Relaxed structures from a DFT study of interstitial O near the interface of orthorhombic Hf0.5Zr0.5O2(100) on amorphous SiO2

They can include metastable forms and reference structures, such as a clean host or a free molecule. Learned potentials proposed many of the starting structures, and made any amorphous part.

A periodic cell (Hf50O349Si74Zr50, charge -2), relaxed in HSE06:
523
Lattice="11.3553 11.343 0 -11.2586 11.343 0 0 0 25.8547" pbc="T T T"
O -2.66 5.9 0.005
O -1.556 19.354 0.007
O -1.621 7.986 0.055
O -0.114 10.25 0.086
O -0.037 21.609 0.057
O 2.877 5.995 0.183
O 4.955 7.65 0.245
O -4.531 12.442 0.188
O 6.785 12.414 0.166
O 9.347 13.226 0.242
O 2.9 17.351 0.236
O -6.334 7.683 0.342
O 7.27 8.848 0.251
O -4.024 8.864 0.329
O -1.959 13.232 0.284
O 0.394 18.136 0.327
O 0.331 6.766 0.352
O -8.832 10.934 0.395
O 2.451 10.921 0.386
O -6.351 15.494 0.418
O 4.92 15.464 0.443
Hf 1.091 4.939 0.904
Zr -8.822 13.175 0.949
Zr -2.141 15.487 0.928
Hf 1.127 16.319 0.94
Zr -2.2 4.123 0.96
Zr 2.46 13.189 0.963
Hf -7.728 9.289 1.071
Hf 3.563 9.295 1.056
Zr -0.013 8.586 1.229
Zr 0.05 19.948 1.204
Zr 4.656 5.852 1.313
Zr -4.48 10.72 1.275
Zr 6.837 10.697 1.266
Zr 4.7 17.178 1.315
Hf -3.076 7.396 1.438
Hf -0.809 11.951 1.447
Hf 10.512 11.96 1.415
Hf -5.338 14.141 1.371
Hf 5.963 14.124 1.383
Hf -3.012 18.751 1.39
O 8.794 10.755 1.737
O -0.395 3.697 1.829
O -2.528 10.757 1.774
O -7.006 12.975 1.811
O 4.287 12.955 1.798
O -0.358 15.057 1.838
O -4.71 6.183 1.889
O 1.864 8.466 1.898
O -4.652 17.555 1.865
O 1.911 19.82 1.909
O 2.023 3.421 2.423
O -5.962 10.107 2.431
O 5.325 10.099 2.398
O -3.559 14.688 2.429
O 7.746 14.67 2.448
O 2.065 14.773 2.449
O 0.931 1.102 2.452
O 0.974 12.443 2.47
O -2.41 5.607 2.606
O -1.393 7.93 2.591
O -2.355 16.969 2.574
O -1.34 19.284 2.559
O 3.232 5.601 2.686
O 4.159 7.93 2.661
O -7.162 7.956 2.706
O -0.286 10.238 2.706
O 6.529 12.369 2.746
O 3.308 16.95 2.719
O -0.23 21.591 2.689
O -4.776 12.39 2.757
O 0.77 17.496 2.942
O 0.718 6.153 2.954
O -3.805 8.658 3.016
O 7.497 8.7 2.954
O 3.015 10.751 3.043
O -5.952 15.401 3.012
O 5.356 15.368 3.032
O -1.514 1.633 3.094
O -8.282 10.771 3.051
O -1.464 12.983 3.114
Zr 0.264 2.855 3.606
Zr 2.423 7.332 3.619
Zr -6.654 11.867 3.63
Zr 4.64 11.858 3.613
Zr 0.309 14.203 3.614
Zr -4.185 16.472 3.645
Zr 2.474 18.68 3.635
Zr -4.246 5.121 3.67
Zr -2.046 9.7 3.741
Zr 9.273 9.706 3.717
Hf 3.436 4.088 4.024
Hf -0.989 6.301 4.025
Hf -5.651 8.603 3.985
Hf 5.658 8.6 3.955
Hf -10.047 10.895 3.981
Hf 1.253 10.891 3.988
Hf -3.303 13.17 4.024
Hf 8.004 13.163 4.022
Hf 3.486 15.428 4.041
Hf -0.941 17.653 4.014
O -0.954 4.244 4.522
O -5.467 6.544 4.492
O 5.847 6.548 4.469
O 1.257 8.804 4.51
O -3.199 11.117 4.542
O 8.112 11.111 4.527
O -7.74 13.348 4.476
O 3.562 13.337 4.474
O -0.905 15.599 4.521
O 1.312 20.156 4.515
O 0.519 1.295 5.022
O -6.236 10.358 5.047
O 5.075 10.35 5.024
O 0.564 12.639 5.033
O -1.675 19.449 5.05
O 2.762 5.826 5.129
O -1.726 8.102 5.073
O -3.949 14.917 5.057
O 7.356 14.908 5.071
O 2.805 17.172 5.149
O 1.69 3.56 5.225
O -2.823 5.83 5.23
O 1.738 14.902 5.239
O -2.77 17.179 5.213
O -7.347 8.089 5.29
O 3.961 8.087 5.257
O -0.585 10.388 5.279
O -5.056 12.649 5.348
O 6.255 12.643 5.345
O -0.536 21.733 5.273
O 0.194 6.541 5.724
O -4.331 8.841 5.689
O 6.98 8.834 5.66
O -8.829 11.105 5.723
O 2.479 11.101 5.716
O 9.232 13.378 5.75
O -6.56 15.619 5.712
O 4.744 15.618 5.726
O 0.244 17.889 5.716
O -2.077 13.385 5.757
Zr -2.193 4.089 6.302
Zr 4.584 6.356 6.278
Zr 0.079 8.64 6.274
Zr -4.447 10.902 6.299
Zr 6.863 10.895 6.283
Zr -8.946 13.152 6.285
Zr 2.361 13.15 6.286
Zr -2.142 15.437 6.296
Zr 4.628 17.7 6.299
Zr 0.132 19.987 6.271
Hf -3.178 7.436 6.598
Hf -7.653 9.695 6.623
Hf 3.656 9.688 6.604
Hf -0.89 11.988 6.614
Hf 10.419 11.987 6.609
Hf -3.127 18.78 6.583
Hf 1.372 5.143 6.655
Hf -5.395 14.235 6.666
Hf 5.913 14.229 6.67
Hf 1.421 16.492 6.666
O -4.875 6.256 7.117
O 1.932 8.575 7.124
O -4.82 17.594 7.103
O 1.973 19.929 7.143
O -0.356 3.995 7.167
O -2.627 10.861 7.186
O 8.681 10.858 7.177
O -7.122 13.11 7.196
O 4.185 13.102 7.189
O -0.309 15.344 7.171
O 0.827 1.149 7.59
O -1.408 7.971 7.647
O 5.411 10.25 7.646
O 0.878 12.492 7.595
O -1.358 19.314 7.636
O 3.154 5.673 7.684
O -5.896 10.255 7.663
O -3.625 14.794 7.715
O 7.679 14.792 7.72
O 3.202 17.022 7.709
O -2.529 5.703 7.84
O 4.28 7.992 7.849
O -0.272 10.233 7.824
O -2.473 17.049 7.835
O -0.224 21.577 7.827
O 1.99 3.409 7.932
O -7.034 8.004 7.877
O 2.04 14.757 7.943
O -4.735 12.525 7.989
O 6.568 12.52 7.987
O 0.764 6.283 8.335
O -3.779 8.587 8.326
O 7.53 8.592 8.305
O 0.814 17.633 8.341
O -1.533 1.778 8.416
O -8.233 10.844 8.377
O 3.073 10.839 8.357
O -1.479 13.125 8.417
O -6.004 15.323 8.414
O 5.297 15.32 8.42
Zr 0.177 2.901 8.947
Zr -4.365 5.239 8.917
Zr 2.504 7.444 8.867
Zr -2.08 9.753 8.89
Zr 9.229 9.755 8.88
Zr -4.302 16.573 8.905
Zr 2.557 18.796 8.892
Zr -6.51 11.998 8.97
Zr 4.789 11.998 8.959
Zr 0.232 14.246 8.95
Hf -10.083 10.837 9.15
Hf 1.224 10.845 9.139
Hf -1.093 6.435 9.179
Hf -1.038 17.78 9.18
Hf 3.431 4.043 9.342
Hf -5.595 8.724 9.296
Hf 5.713 8.72 9.268
Hf -3.316 13.284 9.357
Hf 7.983 13.291 9.353
Hf 3.48 15.407 9.358
O 1.22 8.79 9.633
O -5.609 6.627 9.675
O 5.727 6.629 9.667
O 1.259 20.128 9.655
O -0.993 4.372 9.814
O -0.929 15.717 9.826
O -2.996 11.3 9.968
O 8.308 11.296 9.967
O -7.717 13.325 9.995
O 3.589 13.334 9.981
O 0.641 1.235 10.095
O 0.684 12.583 10.102
O 2.744 5.835 10.237
O -1.69 8.178 10.233
O -6.13 10.49 10.249
O 5.151 10.473 10.239
O -1.648 19.518 10.221
O 2.781 17.195 10.266
O -2.889 6 10.39
O -0.581 10.398 10.358
O -3.936 15.066 10.407
O 7.353 15.067 10.4
O -2.829 17.329 10.389
O -0.541 21.741 10.363
O -7.409 8.224 10.545
O 3.907 8.201 10.497
O 1.616 3.557 10.616
O -5.049 12.818 10.642
O 6.245 12.808 10.633
O 1.666 14.909 10.636
O -4.262 8.993 10.931
O 7.032 8.979 10.917
O 0.017 6.574 10.998
O -6.576 15.661 11.033
O 0.058 17.914 11.019
O -2.149 2.233 11.138
O -9.047 10.865 11.115
O 2.274 10.876 11.082
O -2.077 13.576 11.14
O 4.718 15.675 11.053
Zr 4.471 6.408 11.42
Zr 0.142 8.684 11.439
Zr -2.277 4.307 11.491
Zr -9.09 12.912 11.514
Zr 2.226 12.927 11.507
Zr -2.199 15.637 11.494
Zr 4.506 17.776 11.455
Zr 0.175 20.03 11.452
Zr -4.557 10.983 11.692
Zr 6.741 10.986 11.672
Hf -1.25 11.774 11.671
Hf 10.025 11.774 11.664
Hf 1.238 5.283 11.837
Hf -3.054 7.593 11.844
Hf -3.022 18.917 11.813
Hf 1.287 16.635 11.876
O -4.92 6.464 12.123
Hf -5.346 14.407 12.119
Hf 5.943 14.399 12.13
O -4.858 17.724 12.131
O 1.854 8.242 12.22
Hf 3.383 9.519 12.21
Hf -7.96 9.53 12.325
O 1.865 19.606 12.278
O -0.44 4.023 12.48
O -0.385 15.351 12.534
O 0.258 1.507 12.591
O -2.838 11.158 12.587
O 8.445 11.15 12.591
O 0.336 12.853 12.605
O 3.032 5.802 12.802
O 3.056 17.206 12.847
O -1.39 8.211 12.888
O -0.312 10.346 12.926
O 3.528 12.367 12.924
O -1.38 19.552 12.87
O -0.32 21.696 12.946
O -2.546 5.833 12.965
O 5.17 10.399 13.025
O -7.798 12.342 12.95
O -2.471 17.17 12.975
O 4.634 7.751 13.124
O -6.141 10.419 13.078
O -5.182 12.632 13.144
O -6.691 7.795 13.171
O 6.113 12.617 13.151
O -3.796 15.178 13.232
O 7.495 15.189 13.199
O 1.867 3.287 13.268
O 1.952 14.649 13.292
Si 0.248 2.896 13.399
Si 0.344 14.23 13.434
Si 6.115 7.251 13.538
O -4.006 8.344 13.519
O 7.288 8.307 13.497
Si -5.196 7.302 13.557
O -6.75 14.758 13.553
O 4.586 14.804 13.576
O 0.831 5.877 13.748
Si 4.815 11.829 13.764
Si -6.479 11.87 13.781
O 0.856 17.219 13.788
Si -0.909 9.295 14.031
Si -0.956 20.643 14.022
Si -3.51 5.19 14.139
O 2.76 9.878 14.065
Si -3.43 16.528 14.141
O -8.628 9.891 14.166
Si 2.312 6.129 14.289
Si 2.328 17.506 14.347
Si 3.145 3.506 14.376
Si 3.232 14.881 14.412
O -4.846 6.058 14.561
O -4.763 17.391 14.594
O -0.389 2.72 14.817
O 0.403 8.724 14.759
O 0.329 20.093 14.808
O -0.212 14.004 14.881
O 2.626 7.455 15.12
Si 1.971 8.941 15.095
O 9.164 9.594 15.131
O 2.897 4.892 15.155
O -1.977 9.655 15.171
O 2.95 16.266 15.183
O 2.549 18.837 15.21
Si 1.889 20.326 15.194
O 4.718 11.893 15.38
O -6.544 12.015 15.399
O -2.629 5.032 15.456
O -8.443 13.692 15.456
O 2.95 13.712 15.482
O -2.544 16.378 15.475
O 0.308 0.464 16.041
O 0.507 11.661 16.021
Si -0.362 1.922 16.224
Si -0.184 13.094 16.222
Si 4.147 13.077 16.375
Si -7.219 13.157 16.367
O -1.785 7.395 16.469
O -6.26 14.471 16.522
O -1.722 18.728 16.487
O 1.976 9.576 16.59
O -1.739 12.875 16.598
O 5.248 14.23 16.56
Si -2.061 20.312 16.648
Si -1.948 8.992 16.686
O -9.582 9.675 16.667
O 9.468 13.015 16.66
Si -1.847 17.14 16.741
Si -2.376 5.919 16.835
Si 0.754 10.481 17.135
O -0.456 16.385 17.077
O -3.813 14.361 17.238
Si 0.547 21.96 17.156
O 0.347 2.941 17.252
O 0.567 13.983 17.335
O -0.606 9.636 17.372
O -0.842 21.111 17.368
O 7.777 9.121 17.466
O -3.255 9.363 17.544
O -1.181 5.118 17.59
O -3.73 6.043 17.608
O 7.565 14.441 17.627
Si -5.26 14.848 17.735
O 3.604 12.663 17.848
Si -2.593 13.499 17.82
O -7.676 12.739 17.857
Si 6.014 14.784 17.905
Si 8.718 13.436 18.034
Si -0.211 15.161 18.13
O -2.674 16.917 18.09
O -5.197 16.418 18.15
Si -0.475 3.874 18.307
O 5.665 16.252 18.282
O 1.191 11.212 18.509
O -10.533 11.423 18.531
O -1.596 14.482 18.638
O 8.222 12.078 18.736
O -3.203 12.336 18.728
Si 7.062 8.863 18.934
O -1.571 2.877 18.978
Si -4.718 6.213 18.981
Si -3.912 9.046 19.047
O -5.734 13.999 19.019
Si -3.968 17.086 19.001
O 5.584 13.75 19.096
O -6.099 7.076 19.189
O 5.458 9.08 19.233
O -5.473 9.4 19.214
O 7.206 7.309 19.29
Si -7.059 13.119 19.335
Si 4.166 13.053 19.342
O 0.577 4.382 19.391
O 0.636 15.606 19.395
O -3.656 7.543 19.477
O 1.291 18.154 19.616
O 1.288 6.936 19.752
O -0.99 11.601 19.835
Si 0.466 10.985 19.933
O 0.815 20.661 19.92
O 7.84 9.809 19.982
Si -2.582 11.544 19.995
Si 0.445 22.202 20.003
O -3.089 10.047 20.061
Si 8.58 11.242 20.069
O -6.673 11.781 20.075
O -8.06 8.506 20.161
O 0.485 9.398 20.151
O 4.429 11.693 20.153
O -4.131 5.263 20.255
Si -6.384 8.37 20.258
O 10.138 11.011 20.262
Si 1.119 5.466 20.413
O 3.264 13.945 20.374
O -7.988 13.977 20.373
O -3.807 16.33 20.416
Si 1.206 16.735 20.367
Si 1.779 19.483 20.426
O 3.058 8.789 20.469
Si 1.522 8.28 20.625
Si 4.672 8.829 20.654
O 2.571 5.059 20.948
O 2.676 16.391 20.888
O -6.229 15.729 21.138
O -10.149 11.658 21.162
O 1.194 11.716 21.159
O 8.104 12.085 21.332
O -2.924 12.401 21.306
O 5.112 15.514 21.309
Si 3.54 3.875 21.399
O 5.145 7.456 21.379
Si 3.581 15.185 21.409
O -6.13 7.31 21.544
O -6.255 9.659 21.512
Si -6.504 11.2 21.582
Si 6.622 15.983 21.578
O 0.156 5.57 21.712
Si 4.692 11.497 21.737
Si -4.732 15.901 21.673
O 0.27 16.862 21.694
O 5.095 9.939 21.767
O 7.426 14.612 21.968
O 1.26 19.255 21.981
O 1.076 7.975 22.157
O -5.336 12.09 22.324
Si 7.31 13.058 22.306
O -4.198 14.518 22.277
O -7.845 11.604 22.412
O 5.789 12.503 22.357
Si -3.975 12.921 22.378
O 3.357 11.736 22.575
Si -9.408 11.862 22.566
Si 1.77 11.935 22.627
O -4.792 17.07 22.803
Si 0.595 18.013 22.792
O -4.765 5.614 22.896
Si 0.441 6.66 22.871
Si 5.454 6.989 22.896
O 3.403 3.646 23.011
Si -5.762 6.9 23
O 3.297 14.988 23.009
O 1.522 2.006 23.143
O 1.39 13.391 23.221
O 4.092 6.655 23.686
O -0.91 6.812 23.731
O -9.996 10.845 23.704
O 1.207 10.859 23.714
O 8.041 12.851 23.75
O -0.761 18.188 23.678
O 6.187 8.164 23.766
O -3.208 12.731 23.805
O 1.601 6.223 23.897
O -5.025 8.088 23.872
O 1.726 17.604 23.861
O 4.272 17.893 23.886
Si 2.567 2.804 24.116
Si 2.503 14.174 24.141
Si 2.831 6.932 24.687
Si 2.934 18.264 24.714
O -7.868 13.098 25.013
O 3.343 13.106 25.006
O 2.678 8.459 25.186
Si -1.037 17.822 25.248
O 2.771 19.799 25.206
Si -1.122 6.449 25.303
Si -5.388 8.655 25.303
Si 5.89 8.663 25.253
Si -10.132 11.086 25.271
Si 1.132 11.08 25.293
Si -3.339 13.262 25.285
Si 7.951 13.276 25.267
O 1.874 3.554 25.45
O -0.635 4.794 25.523
O 1.877 14.916 25.5
O -0.572 16.163 25.513
O 5.221 10.091 25.629
O -3.807 14.769 25.65
O -6.059 10.094 25.651
O 7.473 14.764 25.693
O 0.616 1.213 25.776
O 0.633 12.547 25.811
O -2.593 17.27 25.802
